With HSE06-D3(BJ)//r2SCAN+rVV10, we obtain for the reaction SnCl4(g) + H* → SnCl3* + HCl(g) (exchange with a surface group; the two bonds swap partners) at a surface Si atom on H-covered Si(110) (1.25 nm² surface cell) (remark: not checked against measurements) a reactant adsorption energy (negative if bound) of -0.48 eV, a reaction energy ΔE, separated reactants → separated products of -0.33 eV, a reaction energy from separated reactants to adsorbed products, before desorption of -0.61 eV and a desorption energy of the gaseous product of 0.28 eV.